DFT results

orthorhombic Fe8Co5Pd3 [Cmm2], (001) plane strained biaxially by +3%, remaining dimensions unchanged by GGA-PBE -> mean nearest-neighbour distance 2.479 angstrom, shortest Fe–X distance (X in the first shell) 2.425 angstrom, longest Fe–X distance (X = first-shell neighbor) 3.071 angstrom
2H-germanium, +1.2% shear deformation between [11-20] and [0001] by r²SCAN -> energy relative to the unstrained structure 0.587 meV atom⁻¹, shear stress τ 0.532 GPa